DFT results

1. CuC4N3 (Ima2): an optimally tuned hybrid (PBE-based) tuned percentage of short-range HF exchange 27.2 %, spread Ω of the Wannier function used in the optimal tuning 1.88 Å²